crystal	system	theory	remark	result
interstitial H at the coincidence interface of Si-terminated CoSi2(111) with N-terminated WC-type TaN(0001)	one solute atom per 0.86 nm², matched at 7:12 surface cells, rotated by 10.9°, TaN strained by -2.2% and -2.2%	DFT (r2SCAN)	not checked against measurements; an idealized interface, with no sites tried inside the TaN; a lower structure may exist; the clean interface may be only metastable; the conductor would break within itself first; the fracture surfaces are metastable	ΔE_FS of an interstitial solute, bulk CoSi2 site to CoSi2 fracture surface (negative if bound) -1.45 eV
gas-phase dissociative ionization e⁻ + IrCp(CO)(NH3) → IrCp(CO) + NH3⁺ + 2 e⁻	-	PBE0-D3(BJ)//ωB97X-D3(BJ)	not checked against measurements; a ground state's spin is unsure	thermochemical threshold E_th(0 K) 11.55 eV
O vacancy near the amorphous HfO2/amorphous In3GaZn2O8 interface	a-In3GaZn2O8 side, 0.5 Å from interface 1, local coordination 1 Ga + 1 Hf + 1 Zn	HISS	one site in one model; a metastable level in HSE06; the same calculation in HSE06 missed its lab check	(+1/0) charge transition level above the VBM of amorphous In3GaZn2O8 1.67 eV
gas-phase reaction TiCl4(NCMe) → TiCl4 + MeCN	NCMe: acetonitrile	r2SCAN-D4//PBE0-D3(BJ)	not checked against measurements	enthalpy of bond dissociation at 298 K 34.6 kJ/mol
Mg/Hf co-substituted wurtzite AlN with cation-site fractions of 16.7% Mg and 16.7% Hf	(0001) monodomain film, in-plane biaxial strain 0%, a single quasi-random Al32Mg8Hf8N48 configuration	DFT-PBEsol	the same calculation in r2SCAN+rVV10 missed its lab check	out-of-plane d33,f of a substrate-clamped film 11.73 pm/V
amorphous In-Ga-Zn oxide (In:Ga:Zn = 3:1:2)	O atom (neighbours Ga at 1.90 Å (which has 5 O), Zn at 1.91 Å (5 O), In at 2.08 Å (5 O); 2.57 Å from the defect) at an O vacancy (charge +2; the missing O was bonded to 3 In and 1 Zn; nearest metals In at 2.4 Å, In at 2.5 Å, In at 2.6 Å, Zn at 2.8 Å and In at 3.5 Å), 1 eV broadening, energy scale calibrated to ZnO's measured peak	LAK with a full core hole on r2SCAN geometries	not checked against measurements; a learned potential made the glass	σ_peak (O K-edge absorption, 1st of 3 peaks) 1.14 Mb; O K-edge XAS peak cross-section (peak 2 of 3) 0.59 Mb; absolute height of the 3rd of 3 oxygen K-edge absorption peaks 0.47 Mb
Ni substituting for Al at the Σ3 (112)[1-10] symmetric tilt grain boundary in NiAl with the CsCl structure	Al-site substitution 3.6 Å off the boundary plane, one antisite per 0.80 nm² of boundary	DFT (r2SCAN)	not checked against measurements	ΔE_seg from a substitutional site in bulk NiAl (negative = attractive) -0.05 eV
wurtzite AlN	chlorine atom occupying a nitrogen lattice site, charge -1, spin 1/2, about Cs symmetry, nucleus: Al with 4 N at 1.92 to 2.03 Å, 2.69 Å from the atom with the most spin	PBEsol on HSE06 geometries	the isotropic part lacks core polarization	a_iso(²⁷Al) -17.3 MHz; axial hyperfine coupling constant b of ²⁷Al with A∥ = a + 2b -1.14 MHz
reaction Ru(EtCp)(dmpd)* → Ru(EtCp)* + dmpd* on Ru(0001) precovered with 10.1 H per nm²	1.59 nm² cell, dmpd: 2,4-dimethylpentadienyl	harmonic transition-state theory on optB88-vdW//rev-vdW-DF2	the same calculation in rev-vdW-DF2 missed its lab check on clean surfaces' barriers; the search may have missed a lower arrangement of the layer; any barrier to entering the layer is left out; only an estimate, as no saddle converged; may be too fast, as any rise to the separated fragments isn't counted; further bonds break past the saddle	log10 of the probability of reaction per impinging gas molecule at 300 °C, provided the layer does not block it 0.0
reduced-density amorphous InGaZnO4 (ρ = 4.75 g cm⁻³)	O atom (bonded to 2 In, 1 Ga and 1 Zn at 1.92 to 2.36 Å), quenched structure 3, no defects	r2SCAN with semicore states	such values missed their lab check; a learned potential made the glass	¹⁷O C_Q 3.43 MHz
Cl-doped Σ9 (221)[1-10] symmetric tilt grain boundary in bcc Mo	on a Mo site at a distance of 1.9 Å from the grain boundary plane, 1 solute atom per 0.89 nm² of boundary	DFT (r2SCAN)	this method missed its lab check	energy change on moving the solute from a substitutional site in bulk Mo to the segregation site -2.31 eV
an isolated pair of neutral Na and Xe atoms	lowest electronic state found, head-on collision, by centre-of-mass energy	scalar-relativistic r2SCAN	not checked against measurements; the basis may hold a barely bound electron too tightly	minimum internuclear distance at a collision energy of 3000 eV 0.3498 Å
metathesis reaction MoF6 + AlCl3 → MoClF5 + AlCl2F in the gas phase	-	ωB97X-D3(BJ)	-	newly formed Mo–Cl bond distance in product 1 2.24 Å; Mayer bond index for the Mo-Cl bond formed in the first product 1.19; net atomic charge of Mo in the first product by Hirshfeld partitioning 1.06 e; distance between the newly bonded Al and F atoms in the second product 1.64 Å; Mayer bond order of the new Al-F bond in the second product 1.15; Hirshfeld charge on Al in the second product 0.64 e
bare TiN(100)	bis(ethylbenzene)molybdenum adsorbed on a full inhibitor layer of bis(dimethylamino)dimethylsilane (bound by SiMe2(NMe2)2 → SiC4H12N* + C2H6N*; 1.1 per nm²), less one molecule per cell,, 1.78 nm² cell, gas at 10 Pa	transition-state theory on r2SCAN+rVV10	not checked against measurements; a structure isn't fully relaxed; with estimated vibrations	log10 θ_eq of the intact molecule at 250 °C, neglecting reactions -5.9
aqueous-phase ligand substitution step [Co(H2O)6]²⁺ + C3H4N2 ⇄ [Co(C3H4N2)(H2O)5]²⁺ + H2O	ligand, in any protonation state: imidazole	r2SCAN-D4/SMD//B3LYP-D4 with no outer waters	the same calculation in ωB97M-V/SMD missed its lab check; the method's mean absolute error on like measurements is 8.8 log units	decadic logarithm of the complexation constant at 25 °C 3.8
amorphous SiOC (9 at.% C, no H, modeled as Si42C10O64)	reaction Si-C + HF → Si-F + H-C of one molecule with one Si-C bond, at one 2.05 Å Si–C bond selected for a low transition-state energy, attacked Si coordinated by 2 O and 2 C, leaving C by 4 Si at 100°, 101° and 113° to that bond	r2SCAN+rVV10	barely checked against measurements; the glass is a bond-switching model; probably about 0.2 eV too low, to judge by coupled cluster on molecules	barrier height ΔE‡ relative to the infinitely separated molecule and glass 0.83 eV; activation energy E_a from the lowest-energy pre-reaction state at the bond 1.25 eV
amorphous SiO2 with 4.1 OH groups/nm²	O atom (in CH3O3S; bonded to S, and to Si of the surface) of the adsorbed product of the step OH* + MeSO3H → O3SMe* + H2O, adsorbate coverage of 0.69 per nm²	HSE06 ΔSCF on r2SCAN+rVV10 geometries	not checked against measurements; one small patch, and a learned potential made the glass; the surface is metastable, as it has a lower form; the product may have lower forms	ΔE_B(O 1s) vs. S-bound O in CH3SO3H(g) 1.07 eV
adsorbate-free Co (0001) facet	surface Co atom (bonded to 9 Co, and to O and Mo of the adsorbate; 0.1 Å below the adsorbate-free surface's top heavy atom) beside the adsorbed product of the step MoO2Cl* → MoO2* + Cl* (earlier: MoO2Cl2 dissociates at its bond to Cl), adsorbate coverage of 1.19 per nm²	PBEsol ΔSCF on r2SCAN+rVV10 geometries	its lab check passed, but had no case like this; its calibration, in a metal, may not carry over; the product may have lower forms; about the mean of a spin-split line	Co 2p3/2 core-electron binding energy (CEBE) from E_F on a scale anchored to one measured line 778.26 eV
SiOH* dissociation to OH* + Si* at the Si-terminated Mo3Si(110) surface	-	r2SCAN+rVV10//rev-vdW-DF2	the same calculation in rev-vdW-DF2 missed its lab check	E_a from the adsorbed reactant 0.55 eV
Cd–Xe pair (neutral atoms, isolated)	most stable electronic state found, E = 0 for the dissociated atoms	scalar-relativistic r2SCAN	not checked against measurements	interatomic potential at 0.8 Å 737.5 eV; interatomic potential at 0.9 Å 472.1 eV; interatomic potential at 1 Å 300.5 eV; interatomic potential at 1.1 Å 193.2 eV; interatomic potential at 1.2 Å 126.5 eV; interatomic potential at 1.3 Å 84.65 eV
gas-phase dissociative electron attachment e⁻ + Se(OMe) → Se + OCH3⁻	-	CCSD(T)//ωB97X-D3(BJ)	not checked against measurements	thermochemical threshold E_th(0 K) 0.83 eV
bare CoSi2(111), ending in a Si-Co-Si trilayer	surface Co atom (bonded to 5 Si, and to O of the adsorbate; 0.5 Å below the adsorbate-free surface's top heavy atom) beside reacted O3 (split into 2 × O (on Si) and O (on Co and Si)), coverage 0.91 per nm²	r2SCAN ΔSCF on r2SCAN+rVV10 geometries	its lab check passed, but had no case like this; other products may be lower	E_B(Co 2p3/2) − E_B(substrate Co 2p3/2) -0.44 eV; Co 2p3/2 XPS shift due to initial-state effects, measured from the substrate's own peak -0.23 eV; relaxation contribution to the Co 2p3/2 chemical shift with respect to the substrate peak -0.21 eV
silicon–hydrogen bond cleavage by the OH⁻ ion in water for silicon modeled as a Si(SiH3)F2-H cluster	3 additional explicit H₂O, etchant at 1 mol L⁻¹, alternative pathway (associative) rather than the lowest found	PBE0-D3(BJ)/SMD//B3LYP-D4	this method missed its lab check; rough, as a constrained structure stands in for a saddle	Gibbs energy of activation at 25 °C taken as the largest increase from the reactants or any preceding minimum 62.6 kJ/mol
Si dangling bond (backed by three C) with P in place of the Si near the interface of SiO2 on the polar faces of 4H-SiC (model 3)	d = 0.7 Å into 4H-SiC, interface 1: SiO2/Si-face 4H-SiC(0001)	DFT (r2SCAN)	one site in one model; shallow levels aren't counted	stable charge state in the p-type limit (E_F at the top of the 4H-SiC valence band) 1 e; stable charge state for E_F at the 4H-SiC conduction band minimum 0.00 e
amorphous In-Ga-Zn-O (In:Ga:Zn = 3:2:1)	Ga atom (bonded to 5 O; 3.49 Å from the defect) at an O vacancy (charge +2; the missing O was bonded to 2 In and 2 Ga; nearest metals In at 2.2 Å, Ga at 2.2 Å, Ga at 2.3 Å, In at 2.4 Å and In at 3.0 Å)	DFT (r2SCAN)	such values missed their lab check; a learned potential made the glass; includes a lasting rearrangement of the glass	⁷¹Ga quadrupole coupling constant (C_Q) 31.8 MHz; electric field gradient asymmetry parameter 0.34
sinoite (Si2N2O)	silicon vacancy defect, total magnetization (μB): 1 for q = -3, 0 for q = -4	DD-r2SCAN	an unsure charge correction	(-3/-4) defect level above the top of the valence band 5.44 eV; (-3/-4) defect level below the bottom of the conduction band 2.60 eV
O in place of one Nb atom 1.2 Å below the Si-terminated NbSi2(10-12) surface	O relaxes off the site	rev-vdW-DF2	-	height of O relative to the top atomic plane of the clean surface 0.36 Å; O displacement from the ideal lattice site 1.95 Å; closest oxygen–silicon contact distance 1.70 Å; Bader net atomic charge Q(O) -1.56 e; largest atomic displacement in the host lattice 0.83 Å
an intermediate of the gas-phase ligand exchange TiCl4 + AlH3 → TiHCl3 + AlH2Cl	singlet, with both the old and the new bonds	ωB97X-D3(BJ)	-	Al–Cl distance (bond formed in the reaction) 2.27 Å; Al–Cl Mayer BO (bond made in the reaction) 0.62
Lu-doped polar orthorhombic ZrO2 (Pca2₁) with Lu on 6.25% of cation sites and charge-compensating vacancies on 1.56% of O sites	(111) layer biaxially strained by +2%, one Zr30Lu2O63 quasirandom cell, no configurational averaging	DFT (LDA)	not checked against measurements	average low-frequency dielectric constant at constant strain 28.2; out-of-plane static relative permittivity of the film, strain-clamped 27.7; average high-frequency dielectric constant ε_∞ 5.40; ε_a at fixed strain (static, long axis) 22.4; low-frequency dielectric constant along [010], clamped cell 29.2; ε_33^S (static, polar axis c) 33.1
single Ru adatom on W(110) with Ti in a quarter of its top layer	-	DFT-PBEsol	not checked against measurements; the added element's arrangement is assumed	adatom migration barrier for hopping in the most favourable direction 1.118 eV
β-Si3N4(0001) surface with 6.0 NH2 and 6.0 NH groups per nm²	etch step (*N)2Si(OH)2 + HCOOH(g) → (*N)Si(OCHO)(OH)2 + *NH (HCOOH breaking the Si-N back bond; once the site has reacted with 1 H2O; the site also has a dative bond to *NH2), cell area 1.50 nm²	r2SCAN+rVV10	not checked against measurements	pre-reaction adsorption energy, negative for a bound state -0.75 eV; energy of reaction, separated reactants to product -1.03 eV
the gas-phase dissociation SiMe2(NHMe) → SiMe(NHMe) + CH3	-	ωB97M-V//ωB97X-D3(BJ)	not checked against measurements	0 K bond dissociation energy 1.91 eV